First-principles data

Formula  Space group  System  Method  Remark  Result
Al4ZrGeS10  Amm2  +1% equibiaxial strain in (100), other strain components zero  MN12-SX  -  calculated minimum direct energy gap 1.395 eV
C14H14Cl2HgN2O  P-1  -  r2SCAN+D4  -  calculated Eg 2.25 eV
HfTaTi2O8  C2/m  +3% biaxial strain in the (001) plane  PBEsol  -  magnetic moment per atom 0.08 μ_B/atom
MnPd4  P-1  +1% strain applied along the [010] axis  SCAN+rVV10  -  calculated Eg 0.00 eV
BaVNiP2  I-4m2  +2% biaxial strain in the (001) plane  SCAN  -  calculated Eg 0.00 eV
Nb2Co7  C2/m  -0.8% biaxial strain in the (100) plane  MACE-MPA-0 (machine-learned potential)  -  mean atomic volume 12.2 A^3/atom
Nb2TaW6  C2/m  -  PET-OMat-S (machine-learned potential)  -  bulk modulus K 253 GPa
Ti2WPt3  P3m1  3 GPa  PBEsol  -  unit-cell parameter a 2.784 angstrom; cell length c 13.47 angstrom; crystal density 15.88 g/cm^3; average nearest-neighbor distance 2.690 angstrom; minimum distance from Ti to its nearest neighbors 2.655 angstrom; maximum distance from Ti to its first-shell neighbors 2.856 angstrom
La3B2C2N2  C2/m  ε_biax = +0.5% in the (100) plane  r2SCAN  -  unit-cell parameter a 13.02 angstrom; b lattice parameter 3.825 angstrom; cell length c 6.713 angstrom; crystal density 5.649 g/cm^3; average nearest-neighbor distance 1.802 angstrom; minimum distance from La to its nearest neighbors 2.577 angstrom
YAsS  Pnma  -  PBEsol  -  E_f -1.67 eV atom⁻¹
Ba6SnO8  Fm-3m  +3% biaxial strain in the (001) plane, other dimensions held  HSE06  doubtful: two programs disagree under PBEsol  E_strain 18.68 meV per atom
LaZnIn  P63mc  -  HSE06  -  electronic density of states near the Fermi level (within about 0.2 eV) 0.112 states/eV per atom
Ba2Mg2PBiO  Cm  -  LDA  -  effective mass of electrons 0.28 m₀
PtIr4Al5  P4/m  -  PBEsol  -  mean atomic volume 13.6 A^3/atom
C18H12N2S2  P-1  8 GPa  r2SCAN+D3(BJ)  -  mean atomic volume 8.1 A^3/atom
CuNi7Sn8  P-3m1  -  LDA  -  electronic density of states near the Fermi level (within about 0.4 eV) 0.478 states/eV per atom
Li2PbSi  F-43m  -  PET-OMAD-S (machine-learned potential)  -  E_f 0.01 eV atom⁻¹
cupric oxide  R3m  -  WC  -  electronic density of states near the Fermi level (within about 0.2 eV) 1.156 states/eV per atom
AgZnGaSe3  Cm  +1.5% strain applied along the [010] axis  HSE06  -  calculated minimum direct energy gap 1.089 eV; E_strain 1.052 meV per atom; σ (uniaxial, tension positive) 0.916 GPa
MgVN2  R-3m  ferromagnetic configuration  r2SCAN  doubtful  Hill-averaged shear modulus GH 166.3 GPa; Young's modulus (Voigt–Reuss–Hill average) 398.9 GPa; C11 459.8 GPa; C12 88.41 GPa; C13 104.9 GPa; C33 472.8 GPa
Sc2IrAgAl4  Amm2  ε_biax = -0.5% in the (010) plane  MACE-MPA-0 (machine-learned potential)  -  mean atomic volume 17.5 A^3/atom
n-butane (C4H10)  -  ε_biax = -2.4% in the (001) plane  r2SCAN+D3(BJ)  doubtful: two programs disagree under rVV10  effective mass of electrons 1.99 m₀
BaCu2O2  I41/amd  -1% strain applied along the [100] axis  r2SCAN  -  hole conductivity effective mass (directional harmonic mean) 0.964 m₀; E_strain 0.501 meV per atom; σ (uniaxial, tension positive) -0.800 GPa
TiMoIr4Ag2  P-4m2  -  PBEsol  -  mean atomic volume 14.7 A^3/atom